Simulation summary

1. Bi3SbSn4O14 (R-3m): BLYP (remark: doubtful: it includes the strain energy of another functional's geometry) ΔEf -1.34 eV/atom
2. Au-Cu-Sn compound Au3Cu3Sn2 (#38), neutral gold on the copper site (11-fold site), 32-atom cell, from the pure elements: r2SCAN (remark: doubtful: it includes the strain energy of another functional's geometry) formation energy E_f 0.19 eV